{"compound": "gaseous TiH2F2", "system": "name: difluorodihydridotitanium", "method": "PBE0-D3(BJ)//ωB97X-D3(BJ)", "remark": "not checked against measurements", "vertical ionisation energy (VIE) [eV]": 11.86, "adiabatic ionization energy (AIE) including structural rearrangement of the cation [eV]": 8.04, "EA_vert [eV]": 1.31, "electron affinity (adiabatic) [eV]": 1.74, "vertical photodetachment energy of the anion [eV]": 2.09}
{"compound": "gaseous VBr3", "system": "name: vanadium tribromide", "method": "B2GP-PLYP-D3(BJ)//ωB97X-D3(BJ)", "remark": "not checked against measurements; an electronic state is unsure; spin-contaminated", "vertical ionisation energy (VIE) [eV]": 8.45}
{"compound": "gaseous Co(O)H2", "system": "name: dihydridooxocobalt", "method": "PBE0-D3(BJ)//ωB97X-D3(BJ)", "remark": "not checked against measurements; a species has a lower, rearranged form; the neutral has a lower form", "vertical ionisation energy (VIE) [eV]": 9.65}
{"compound": "gaseous Mo(C4H6)(CO)3", "system": "name: (butadiene)tricarbonylmolybdenum", "method": "B2GP-PLYP-D3(BJ)//ωB97X-D3(BJ)", "remark": "not checked against measurements", "vertical ionisation energy (VIE) [eV]": 7.87, "adiabatic ionization energy (AIE) [eV]": 7.62, "EA_vert [eV]": 1.34, "electron affinity (adiabatic) [eV]": 1.70, "vertical photodetachment energy of the anion [eV]": 1.95}
{"compound": "gaseous Ga(NMe3)", "system": "name: (trimethylamine)gallium", "method": "ωB97M-V//ωB97X-D3(BJ)", "remark": "not checked against measurements", "vertical ionisation energy (VIE) [eV]": 4.72, "adiabatic ionization energy (AIE) [eV]": 4.66}
{"compound": "gaseous LaCp2", "system": "name: bis(cyclopentadienyl)lanthanum", "method": "PBE0-D3(BJ)//ωB97X-D3(BJ)", "remark": "not checked against measurements", "vertical ionisation energy (VIE) [eV]": 4.60, "adiabatic ionization energy (AIE) [eV]": 4.62, "EA_vert [eV]": 0.38}
{"compound": "gaseous AsHMe", "system": "name: hydrido(methyl)arsenic", "method": "CCSD(T)//ωB97X-D3(BJ)", "remark": "not checked against measurements", "vertical ionisation energy (VIE) [eV]": 8.57, "EA_vert [eV]": 0.86, "electron affinity (adiabatic) [eV]": 0.93, "vertical photodetachment energy of the anion [eV]": 0.93}
{"compound": "gaseous HfF2Cl2", "system": "name: dichlorodifluorohafnium", "method": "ωB97M-V//ωB97X-D3(BJ)", "remark": "not checked against measurements", "vertical ionisation energy (VIE) [eV]": 12.30, "adiabatic ionization energy (AIE) [eV]": 11.57, "electron affinity (adiabatic) [eV]": 0.83, "vertical photodetachment energy of the anion [eV]": 2.32}
{"compound": "gaseous W(NtBu)2", "system": "name: bis(tert-butylimido)tungsten", "method": "B2GP-PLYP-D3(BJ)//ωB97X-D3(BJ)", "remark": "not checked against measurements; spin-contaminated", "vertical ionisation energy (VIE) [eV]": 6.70, "adiabatic ionization energy (AIE) [eV]": 6.57}
{"compound": "gaseous SbBr2(NH2)", "system": "name: amidodibromoantimony", "method": "PBE0-D3(BJ)//ωB97X-D3(BJ)", "remark": "not checked against measurements", "vertical ionisation energy (VIE) [eV]": 9.59, "adiabatic ionization energy (AIE) [eV]": 9.05, "EA_vert [eV]": 0.39, "electron affinity (adiabatic) [eV]": 1.82, "vertical photodetachment energy of the anion [eV]": 2.91}
{"compound": "gaseous InMeCl", "system": "name: chloro(methyl)indium", "method": "PBE0-D3(BJ)//ωB97X-D3(BJ)", "remark": "not checked against measurements", "vertical ionisation energy (VIE) [eV]": 7.97, "adiabatic ionization energy (AIE) [eV]": 6.94, "EA_vert [eV]": 1.58, "electron affinity (adiabatic) [eV]": 2.01, "vertical photodetachment energy of the anion [eV]": 2.25}
{"compound": "gaseous TaO(OH)3", "system": "name: trihydroxooxotantalum", "method": "r2SCAN-D4//ωB97X-D3(BJ)", "remark": "not checked against measurements; an electronic state is unsure", "vertical ionisation energy (VIE) [eV]": 11.05}
{"compound": "gaseous CoOBr2", "system": "name: dibromooxocobalt", "method": "B2GP-PLYP-D3(BJ)//ωB97X-D3(BJ)", "remark": "not checked against measurements", "vertical ionisation energy (VIE) [eV]": 10.96, "adiabatic ionization energy (AIE) including structural rearrangement of the cation [eV]": 8.87, "EA_vert [eV]": 4.65}
{"compound": "gaseous CF3I", "system": "name: trifluoroiodomethane", "method": "B2GP-PLYP-D3(BJ)//ωB97X-D3(BJ)", "vertical ionisation energy (VIE) [eV]": 10.44, "adiabatic ionization energy (AIE) [eV]": 10.15}
{"compound": "gaseous CuCl(NH3)", "system": "name: amminechlorocopper", "method": "B2GP-PLYP-D3(BJ)//ωB97X-D3(BJ)", "remark": "not checked against measurements; the double hybrid and the other functionals disagree; an electronic state is unsure", "vertical ionisation energy (VIE) [eV]": 9.70, "adiabatic ionization energy (AIE) [eV]": 9.74}
{"compound": "gaseous Ir(C4H6)", "system": "name: (butadiene)iridium", "method": "PBE0-D3(BJ)//ωB97X-D3(BJ)", "remark": "not checked against measurements", "vertical ionisation energy (VIE) [eV]": 6.49, "adiabatic ionization energy (AIE) [eV]": 6.26, "EA_vert [eV]": 0.54, "electron affinity (adiabatic) [eV]": 1.07, "vertical photodetachment energy of the anion [eV]": 1.01}